Calculated properties

We ran GGA-PBEsol on hexagonal SeZn (uniaxial strain ∥ [0001]: -0.5%) and found that its lowest optical phonon at the zone centre (negative if imaginary) is 50.68 cm⁻¹, its mean electronic relative permittivity is 7.304 and its long-wavelength refractive index (mean over directions) is 2.703. As measured, unstrained SeZn (cubic, F-43m) has an electronic permittivity of 5.9. As measured, unstrained SeZn (zincblende, F-43m) has a refractive index of 2.43 (at 1400 nm, 300 K).

We ran r²SCAN on marcasite-type FeSe2 and found that its lowest optical phonon at the zone centre (negative if imaginary) is 152.4 cm⁻¹.

When AlCu2Ni (Fm-3m) is calculated with SevenNet-l3i5 (machine-learned potential), the lowest optical phonon at the zone centre (negative if imaginary) is 169.2 cm⁻¹.

When paraguanajuatite (Bi2Se3) (ε_biax = +3% in the (0001) plane) is calculated with DFT-LDA, the lowest optical phonon at the zone centre (negative if imaginary) is 44.88 cm⁻¹.